Computed values

Crystal; Space group; Case; Method; Remark; Result
monoclinic Lu4Al2O9; -; -; DFT-r2SCAN; -; "density 7.70 g/cm³; energy above competing phases 41 meV/atom; cohesive energy 7.00 eV/atom"
CsPt4SiTe2; P4/mmm; -; DFT-r2SCAN; -; bulk modulus 61 GPa
Ag2Al2TeS3; #5; -; r²SCAN+rVV10; -; net moment 0.00 μB per atom
K4SnS4; P-421c; -; r²SCAN+rVV10; -; net moment 0.00 μB per atom
Al2VO4; Imma; (001) surface; DFT-r2SCAN; may be polar; surface energy 1.75 J/m²
Er2Pt9Ga3; #15; (11-2) surface plane; DFT-r2SCAN; -; surface energy 1.67 J/m²
NiWN2; #194; -; DFT-r2SCAN; -; energy of formation -0.32 eV per atom
InGa2O3N; #12; -; DFT-HSE06; -; energy of formation -1.42 eV per atom
FeAl; #166; (11-20) surface plane; DFT-r2SCAN; -; work function 4.47 eV
HfAl8C7; #166; (10-14) surface plane; DFT-r2SCAN; -; surface energy 1.67 J/m²
BaIn2Te4; #97; -; DFT-r2SCAN; -; net moment 0.00 μB per atom
NaAgNi2V2O8; P-1; -; r²SCAN+rVV10; -; net moment 0.00 μB per atom